DFT results

HSE gives CdGe2O10Si2Zn (C2, monoclinic) a calculated band gap of 3.97 eV.
HSE gives BiCdEuK2Sb (I212121, orthorhombic) a magnetic moment of 1.17 μB/atom.
BEEF-vdW gives Lu2S4Sc (Cm, monoclinic) a calculated band gap of 0.00 eV.
rVV10 gives BrI3O4Sc4 (Cm, monoclinic) a calculated band gap of 1.85 eV.
PET-MAD-S 1.6 (machine-learned potential) predicts that Bi3PdZr2 (P-4m2, tetragonal) (remark: without LO-TO splitting) has a highest zone-center phonon of 169 cm-1.
rev-vdW-DF2 predicts that orthorhombic Ag3Sn has a density of states within about 0.2 eV of the Fermi level of 0.278 states/eV per atom.
r²SCAN predicts that Al3In2P4Sb (R3m, rhombohedral) has a formation energy of -0.45 eV/atom.
WC gives BiO2S2Sb (Cmcm, orthorhombic) (remark: doubtful: it includes the strain energy of another functional's geometry) a formation energy of -0.80 eV/atom.
GGA-PBEsol predicts that AgZn3 (I4/mmm, tetragonal) (at the lattice parameters of PdZn3) has a resistivity times mean free path, ρλ (along c) of 9.166 10⁻¹⁶ Ω m².
r²SCAN predicts that Al3AsGaP3 (P3m1, trigonal) has a lattice constant a of 3.895 Å, a lattice constant c of 12.82 Å, a density of 3.140 g/cm³ and a mean distance to the nearest neighbour of 2.383 Å.
BEEF-vdW gives Ag3Si (Cmmm, orthorhombic) a formation energy of 0.24 eV/atom.
AM05 gives AgLiP2Sr2 (P-6m2, hexagonal) a volume of 22.2 Å³/atom.
GGA-PBEsol predicts that Al3Cd2Sr (P6/mmm, hexagonal) has a volume of 22.0 Å³/atom.
GGA-PBEsol gives CSiTi2 (Pmn21, orthorhombic) (at the lattice parameters of Zr2CSi) a mean distance to the nearest neighbour of 2.265 Å and a mean distance from the Ti site to its first shell of neighbours of 2.440 Å.
MGGAC gives MgO6Sc2Si (R3, rhombohedral) a calculated band gap of 5.53 eV.
GGA-PBEsol gives KLiO (P4/nmm, tetragonal) a shear modulus (Hill average) of 26.68 GPa, a Young's modulus (Hill average) of 65.49 GPa, an elastic constant C11 of 96.35 GPa, an elastic constant C12 of 28.09 GPa and an elastic constant C13 of 29.28 GPa.
HSEsol predicts that K3NaN4Br2 (Cm) (on the lattice of K3NaN4Cl2) has a density of states within about 0.2 eV of the Fermi level of 0.274 states/eV per atom.
r²SCAN predicts that C2GeSi3 (I-4m2, tetragonal) (+3% biaxial strain parallel to (100)) has a density of states within about 0.2 eV of the Fermi level of 0.131 states/eV per atom, a Drude plasma energy (mean over directions) of 4.197 eV, a resistivity times mean free path, ρλ (mean over directions) of 26.62 10⁻¹⁶ Ω m² and a mean in-plane stress, positive in tension of 6.490 GPa.
HISS predicts that F5GaRb2 (P4/mmm, tetragonal) (at the lattice parameters of K2GaF5) has a calculated smallest direct gap of 9.415 eV.
r²SCAN predicts that Hg2Mg2SSe3 (P3m1, trigonal) has a lowest optical phonon at the zone centre (negative if imaginary) of 21.01 cm⁻¹.
r²SCAN gives SrCdF4 (I41/a) (remark: doubtful) a hole mass (harmonic mean over directions) of 2.914 m_e.
PET-MAD-S 1.6 (machine-learned potential) gives zinc-blende GeSi (+2.4% biaxial strain parallel to (110)) an energy relative to the unstrained cell of 12.28 meV/atom and a mean in-plane stress, positive in tension of 3.781 GPa.
optB86b-vdW gives AuBa2Pt (Amm2, orthorhombic) (remark: doubtful: it includes the strain energy of another functional's geometry) a formation energy of -0.78 eV/atom.
LDA predicts that AsBiTl2 (I-42d, tetragonal) has a lowest optical phonon at the zone centre (negative if imaginary) of 13.94 cm⁻¹.